Simulation summary

| crystal | method | remark | transition-state Mo–F bond length for the bond being broken [angstrom] | r(F···Si) of the newly forming bond in the transition structure [angstrom] | abs(ν<sub>imag</sub>) at the TS, rigid slab [1/cm] | net Bader charge of the adsorbate at the transition state [e] | ZPE correction to the forward barrier [eV] |
|---|---|---|---|---|---|---|---|
| step MoF<sub>6</sub>* + SiCl<sub>3</sub>* → MoF<sub>5</sub>* + SiCl<sub>3</sub>F* on the Mo/Si-terminated (110) facet of tetragonal MoSi<sub>2</sub> | rev-vdW-DF2 | DFT didn't follow the whole path | 2.09 | 3.39 | 28 | -1.67 | 0.00 |